{"compound": "HfRuGa", "space_group": "P-62m, no. 189", "system": "(10-10) slab, slab thickness = 18.2 Å", "method": "AM05", "remark": "doubtful: it includes the strain energy of another functional's geometry", "surface energy [J/m2]": 2.58}
{"compound": "Nb3V4Sn2", "space_group": "P-3m1, no. 164", "system": "(11-20) slab, slab thickness = 4.5 Å", "method": "r2SCAN+SOC", "remark": "doubtful: it includes the strain energy of another functional's geometry", "surface energy [J/m2]": 1.89}
{"compound": "Ti3Nb3GeSi2", "space_group": "P-62m, no. 189", "system": "(10-10) slab, slab thickness = 17.7 Å", "method": "hybrid DFT (HSE06)", "remark": "doubtful: it includes the strain energy of another functional's geometry", "surface energy [J/m2]": 2.68}
{"compound": "LaSnSe", "space_group": "I4/mmm, no. 139", "system": "(100) slab, slab thickness = 6.3 Å", "method": "r2SCAN+SOC", "remark": "doubtful: it includes the strain energy of another functional's geometry", "surface energy [J/m2]": 0.88}
{"compound": "PdCuZnAl", "space_group": "F-43m, no. 216", "system": "(110) slab, slab thickness = 10.6 Å", "method": "rev-vdW-DF2", "remark": "doubtful: it includes the strain energy of another functional's geometry", "surface energy [J/m2]": 1.37}
{"compound": "TaIrZn2", "space_group": "F-43m, no. 216", "system": "(110) slab, slab thickness = 8.7 Å", "method": "hybrid DFT (HSE06)", "remark": "doubtful: it includes the strain energy of another functional's geometry", "surface energy [J/m2]": 2.04}
{"compound": "Pd8CuIn2", "space_group": "C2/m, no. 12", "system": "(100) slab, slab thickness = 6.7 Å", "method": "DFT (PBEsol)", "surface energy [J/m2]": 1.57}
{"compound": "zinc-blende AlAs", "space_group": "F-43m", "system": "(110) surface, 12.1 Å film", "method": "DFT (PBEsol)", "surface energy [J/m2]": 0.81}
{"compound": "CaY4Rh5", "space_group": "P4/mmm, no. 123", "system": "(110) slab, slab thickness = 7.2 Å", "method": "hybrid DFT (HSE06)", "remark": "doubtful: it includes the strain energy of another functional's geometry", "surface energy [J/m2]": 1.38}
{"compound": "epsilon-dititanium nitride", "space_group": "P42/mnm, no. 136", "system": "(110) slab, slab thickness = 6.9 Å", "method": "BEEF-vdW", "remark": "doubtful: it includes the strain energy of another functional's geometry", "surface energy [J/m2]": 2.47}
{"compound": "BaMgAl2Si", "space_group": "Imm2, no. 44", "system": "(100) slab, slab thickness = 9.0 Å", "method": "SCAN+rVV10", "remark": "doubtful: it includes the strain energy of another functional's geometry", "surface energy [J/m2]": 0.83}
{"compound": "NbPdSi", "space_group": "Pnma, no. 62", "system": "(110) slab, slab thickness = 6.5 Å", "method": "DFT (r2SCAN)", "surface energy [J/m2]": 2.31}
{"compound": "Ag5SnSe6", "space_group": "C2/m, no. 12", "system": "(010) slab, slab thickness = 17.3 Å", "method": "OFR2", "remark": "doubtful: it includes the strain energy of another functional's geometry", "surface energy [J/m2]": 0.53}
{"compound": "CaRh2B2", "space_group": "Fddd, no. 70", "system": "(010) slab, slab thickness = 9.2 Å", "method": "rMS-RPBEl", "remark": "doubtful: it includes the strain energy of another functional's geometry", "surface energy [J/m2]": 1.74}
{"compound": "BaCuSeF", "space_group": "P4/nmm, no. 129", "system": "(100) slab, slab thickness = 4.2 Å", "method": "HISS+SOC", "remark": "doubtful: it includes the strain energy of another functional's geometry", "surface energy [J/m2]": 0.52}
{"compound": "NbIrIn", "space_group": "P-62m, no. 189", "system": "(10-10) slab, slab thickness = 6.7 Å", "method": "DFT (PBEsol)", "surface energy [J/m2]": 2.27}
{"compound": "Zr4TiZn", "space_group": "P4/mmm, no. 123", "system": "(110) slab, slab thickness = 6.5 Å", "method": "DFT (PBEsol)", "surface energy [J/m2]": 1.67}
{"compound": "MgYSn2", "space_group": "I4/mmm", "system": "(100) surface, 4.5 Å film", "method": "DFT (LDA)", "remark": "doubtful: it includes the strain energy of another functional's geometry", "surface energy [J/m2]": 0.92}
{"compound": "SnPtO4", "space_group": "I41md, no. 109", "system": "(110) slab, slab thickness = 6.9 Å", "method": "r2SCAN+rVV10", "surface energy [J/m2]": 2.02}
{"compound": "La3RhIn3Sn2", "space_group": "P-62m, no. 189", "system": "(10-10) slab, slab thickness = 6.6 Å", "method": "DFT (r2SCAN)", "surface energy [J/m2]": 0.82}
{"compound": "lanthanum platinum borocarbide", "space_group": "I4/mmm, no. 139", "system": "(100) slab, slab thickness = 3.8 Å", "method": "DFT (r2SCAN)", "surface energy [J/m2]": 1.70}
{"compound": "ordered Cs0.5Rb0.5ZnP", "space_group": "P-3m1, no. 164", "system": "(11-20) slab, slab thickness = 8.1 Å", "method": "HISS", "remark": "doubtful: it includes the strain energy of another functional's geometry", "surface energy [J/m2]": 0.39}
{"compound": "BaSrRhGe", "space_group": "R3m, no. 160", "system": "(11-20) slab, slab thickness = 6.5 Å", "method": "mBEEF", "remark": "doubtful: it includes the strain energy of another functional's geometry", "surface energy [J/m2]": 0.56}
{"compound": "2H delafossite silver aluminum oxide", "system": "(10-10) slab, slab thickness = 10.0 Å", "method": "AM05", "remark": "doubtful: it includes the strain energy of another functional's geometry", "surface energy [J/m2]": 1.09}
{"compound": "Mg4ZnGa", "space_group": "P4/mmm", "system": "(110) surface, 11.5 Å film", "method": "vdW-DF-C09", "remark": "doubtful: it includes the strain energy of another functional's geometry", "surface energy [J/m2]": 0.98}
{"compound": "Ti2ZnAl3", "space_group": "P63/mmc, no. 194", "system": "(10-10) slab, slab thickness = 8.9 Å", "method": "hybrid DFT (HSE06)", "remark": "doubtful: it includes the strain energy of another functional's geometry", "surface energy [J/m2]": 1.77}
{"compound": "SrRhGa3", "space_group": "I4mm, no. 107", "system": "(100) slab, slab thickness = 10.8 Å", "method": "DFT (PBEsol)", "surface energy [J/m2]": 1.03}
{"compound": "SrOsO3", "space_group": "C2/m, no. 12", "system": "(001) slab, slab thickness = 4.1 Å", "method": "DFT (LDA)", "remark": "doubtful: it includes the strain energy of another functional's geometry", "surface energy [J/m2]": 1.16}
{"compound": "Sb3Te2", "space_group": "R-3m, no. 166", "system": "(10-11) slab, slab thickness = 10.9 Å", "method": "PET-OMat-S (machine-learned potential)", "surface energy [J/m2]": 0.27}
{"compound": "gallium orthotantalate", "space_group": "Pbcn, no. 60", "system": "(010) slab, slab thickness = 11.6 Å", "method": "hybrid DFT (HSE06)", "surface energy [J/m2]": 1.09}
{"compound": "Rh8Ni", "space_group": "I4/mmm, no. 139", "system": "(001) slab, slab thickness = 3.8 Å", "method": "r2SCAN+SOC", "remark": "doubtful: it includes the strain energy of another functional's geometry", "surface energy [J/m2]": 2.59}
{"compound": "Ca4S3", "space_group": "R-3m", "system": "(11-20) surface, 9.9 Å film", "method": "r2SCAN+D3(BJ)-ATM", "surface energy [J/m2]": 1.01}